Calculated properties

1. ordered SnS₀.₂₅Se₀.₇₅ (Pm): rev-vdW-DF2 mean electron mass 0.18 m_e
2. InAlO₃ (R3̄c): PBE+D3(BJ) mean electron mass 0.26 m_e